{"formula": "an isolated pair of neutral C and Co atoms", "case": "lowest electronic state found, head-on collision, by centre-of-mass energy", "xc": "scalar-relativistic MP2", "remark": "not checked against measurements; far from CCSD(T), as second order isn't enough", "distance of closest approach (at 1 eV) [Å]": 1.114, "distance of closest approach (at 3 eV) [Å]": 1.082, "distance of closest approach (at 10 eV) [Å]": 0.996}
{"formula": "amorphous Ga-Zn mixed oxide with a molar Ga-to-Zn ratio of 2:1", "case": "O atom (of a hydroxyl; neighbours Zn at 1.95 Å (which has 4 O), Zn at 2.04 Å (2 O), Zn at 2.08 Å (5 O); H at 0.995 Å; 0.99 Å from the defect) at interstitial H (charge -1; as a hydroxyl; nearest metals Zn at 2.4 Å, Zn at 2.5 Å, Zn at 2.6 Å, Zn at 2.8 Å and Ga at 2.8 Å)", "xc": "DFT-r2SCAN", "remark": "not checked against measurements; a learned potential made the glass; metals trap two of the electrons, and in HSE06 such forms are almost never as stable as charge +1; includes a lasting rearrangement of the glass; without the cell's charged background, about 0.2 eV higher per unit of positive charge; with the core hole its sign may differ", "initial-state O 1s binding-energy shift (relative to its element's mean in the defect-free film) [eV]": 0.42, "initial-state O 1s binding-energy shift (relative to the same atom without the defect) [eV]": 1.66}
{"formula": "Sn substituting for Ta in amorphous Ta₅₀C₂₅N₂₅", "case": "mean over sites", "xc": "DFT-r2SCAN", "remark": "not checked against measurements; a learned potential made the glass", "substitution energy (against bulk Sn and bulk Ta) [eV]": 3.66}
{"formula": "the gas-phase protolysis Ir(C2H4)2Cp + HI → Ir(C2H4)2I + CpH", "xc": "ωB97X-D3(BJ)", "Ir-I distance (new bond in the first product) [Å]": 2.57, "Ir-I Mayer bond order (new bond in the first product)": 0.88, "Hirshfeld charge on the Ir in the first product [e]": 0.21, "H-C distance (new bond in the second product) [Å]": 1.11, "H-C Mayer bond order (new bond in the second product)": 0.92}
{"formula": "a-SiO₂ terminated by OH at an areal density of 4.1 nm⁻²", "case": "band of the Si-O stretch of OH bonded to Hf and Si (one mode per cell) at the reacting site before the step O-H* + O-HfCl3* → (O)2HfCl2* + HCl (earlier: HfCl4 binds at O-H and loses Cl as HCl), 1.5 nm² cell", "xc": "rev-vdW-DF2", "remark": "such values missed their lab check in r2SCAN+rVV10; one small patch, and a learned potential made the glass", "harmonic wavenumber [cm-1]": 821}
{"formula": "free-standing (101) slab of tetragonal (P42/nmc) ZrO₂ with 5 cation layers", "case": "indexed on a 3.6 × 3.6 × 5.2 Å cell, with 3 H2O taken up on each face per 45 Å² cell", "xc": "r2SCAN+rVV10", "remark": "not checked against measurements", "spacing between cation layers 1 and 2 (counted from the surface, mean of both faces) [Å]": 3.027, "spacing between cation layers 2 and 3 (counted from the surface, mean of both faces) [Å]": 2.979}
{"formula": "isolated neutral Ru–Os diatomic system", "case": "lowest electronic state found, spin-unrestricted", "xc": "scalar-relativistic LDA", "remark": "unlike r2SCAN's", "net number of unpaired spins (0.45 Å apart)": 2, "net number of unpaired spins (1.6 Å apart)": 0.00, "net number of unpaired spins (1.8 Å apart)": 0.00, "net number of unpaired spins (2 Å apart)": 0.00}
{"formula": "gas-phase reaction MgCp(hmds) → MgCp + hmds", "case": "hmds: bis(trimethylsilyl)amido", "xc": "a collision-limit estimate on CCSD(T)//PBE0-D3(BJ)", "remark": "not checked against measurements", "log10 of an upper bound on the high-pressure rate constant in s⁻¹ (200 °C)": -25.7, "log10 of an upper bound on the high-pressure rate constant in s⁻¹ (300 °C)": -17.8, "log10 of an upper bound on the high-pressure rate constant in s⁻¹ (400 °C)": -12.3}